Computed values

transition-state theory on rev-vdW-DF2//r2SCAN+rVV10 (no better than guessing on published processes) predicts that the initial uptake of Mo(CO)6 after the inhibitor pivalic acid (100 Pa; a layer with a one-molecule gap in each cell wherever it stays) on Mo(110) (bare) against a-Si<sub>3</sub>N<sub>4</sub> terminated by NH<sub>2</sub> at 4.3 per nm² and NH at 4.3 per nm² (precursor pressure at the surface 10 Pa) (remark: this method missed its lab check on sticking probabilities; first steps on ideal surfaces, not a film's selectivity; one patch of a glass that a learned potential made; the slab has a lower form; this approach missed its lab check on selectivity; uptake on Mo(110) is rough) has an orders of magnitude by which uptake on Mo(110) is faster than on Si<sub>3</sub>N<sub>4</sub> at 150 °C of 16.4 and an orders of magnitude by which uptake on Mo(110) is faster than on Si<sub>3</sub>N<sub>4</sub> at 250 °C of 14.0.